Simulation summary

PBE gives SnSi$_{7}$C$_{8}$ [#160] (under uniaxial strain of -0.5% in the [0001] direction) a lattice constant a of 3.160 Å, a cell length c of 61.85 Å, a ρ of 3.831 g cm⁻³, an avg. NN distance r$_{NN}$ of 1.895 Å, a shortest Si nearest-neighbour distance of 1.842 Å and a largest Si–ligand distance in the first coordination shell of 1.926 Å.
r2SCAN predicts that Ge$_{3}$Si$_{7}$ [#8] has an electron band mass of 0.26 m₀.
PBE gives Cd$_{5}$S$_{2}$Se$_{2}$Te [#160] a ρ of 5.121 g cm⁻³, an avg. NN distance r$_{NN}$ of 2.636 Å, a lattice constant a of 4.367 Å, a cell length c of 53.69 Å and an average nearest-neighbor distance at the 4-coordinate Cd site of 2.681 Å.
HSE06 gives TiSi$_{2}$O$_{6}$ [#21] a computed bandgap of 5.96 eV.
r2SCAN predicts that Li2ZnCdP2 [P-4m2] (+2% uniaxial strain along [100]) has a computed lowest direct bandgap of 1.343 eV.
PET-OMAD-S (machine-learned potential) gives AlIn [#227] a volume of 21.3 Å3/atom.
LDA gives H$_{4}$MgZnO$_{4}$ [#12] (uniaxially strained by +1.5% along [010], zero transverse strain) a strain energy of 0.959 meV atom⁻¹ and an axial stress under uniaxial loading (tensile positive) of 2.743 GPa.
PBEsol gives CsKHCl [#99] (under uniaxial strain of +2.4% in the [001] direction) a min. optical phonon freq. at Γ (imag. as negative) of 41.38 cm-1, a mean high-frequency relative permittivity of 2.611, a directionally averaged long-wavelength refractive index of 1.616 and a Δn (n$_{e}$ − n$_{o}$) of -0.049.
PBEsol predicts that SnGe [#156] has a volume of 28.6 Å3/atom.
PBE0 gives SnSi$_{2}$Ge$_{3}$ [#119] (biaxially strained by +0.75% in the (001) plane) a computed bandgap of 1.43 eV.
PBE predicts that ZrTaC2 [R-3m] (+2% uniaxial strain along [0001]) has a computed bandgap of 0.00 eV.
PBE+D3(BJ) gives CoP4 [Immm] an average DOS within approximately ±0.2 eV of the Fermi level of 0.487 states/eV per atom.
revPBE predicts that Ni2In-type Mn$_{2}$Sn [#194] (remark: doubtful) has an average DOS within approximately ±0.2 eV of the Fermi level of 0.706 states/eV per atom.
MACE-MPA-0 (machine-learned potential) gives Hf3InN4 [Pm-3m] a min. optical phonon freq. at Γ (imag. as negative) of 87.02 cm-1.
LDA gives Fe$_{3}$Co$_{2}$Ni [#123] a min. optical phonon freq. at Γ (imag. as negative) of 147.1 cm-1.
PBEsol gives Cr$_{2}$Nb$_{4}$C$_{3}$ [#164] (same cell size and shape as Ta$_{2}$Nb$_{4}$C$_{3}$) a largest local spin magnetic moment μ$_{spin}$ of 0.000 Bohr magnetons.
PBEsol predicts that SnSiC$_{2}$ [#25] (remark: doubtful: it includes the strain energy of another functional's geometry) has a formation energy per atom of 0.70 eV per atom.
PBEsol predicts that GaAlAs$_{2}$ [#8] has a volume of 22.8 Å3/atom.
rev-vdW-DF2 predicts that SnMoSe$_{4}$ [#10] has a lattice constant a of 5.733 Å, a cell parameter along the b axis of 3.563 Å, a cell length c of 6.908 Å, a ρ of 6.251 g cm⁻³, an avg. NN distance r$_{NN}$ of 2.582 Å and a conventional unit cell angle β of 92.89 °.
PBE+D3(BJ) predicts that ZnHgI$_{4}$ [#115] has a min. optical phonon freq. at Γ (imag. as negative) of 13.41 cm-1 and a mean high-frequency relative permittivity of 5.385.
PBEsol gives MnZnTe2 [R3m] (remark: not the ground state) a magnetization M of 1.24 μB/atom.
PBE gives SnGe$_{3}$ [#115] (+2% (100) biaxial strain, out-of-plane dimension fixed) a min. optical phonon freq. at Γ (imag. as negative) of 62.61 cm-1.
CHGNet 0.3.0 (machine-learned potential) predicts that wurtzite boron arsenide (biaxially strained by +2% in the (0001) plane) has a strain energy of 5.890 meV atom⁻¹ and an average in-plane stress (σ$_{xx}$ + σ$_{yy}$)/2 (tensile > 0) of 3.193 GPa.
HSE06 predicts that cubic BaTiO3 [Pm-3m] has a computed bandgap of 3.13 eV. When it is measured, the band gap is 3.41 eV (thermal gap from high-temperature equilibrium conductivity (above 600 C), conductivity minimum vs PO2).